Calculated properties

crystal; method; smallest Sb-N interatomic distance, central atom to ligand [angstrom]; largest Sb-N separation between central Sb and a ligand N [angstrom]; IAO atomic charge at the Sb centre [e]; Bader partial charge on the Sb centre [e]
gaseous Sb(NHtBu)3; PBE0-D3(BJ); 2.010; 2.051; 1.10; 1.61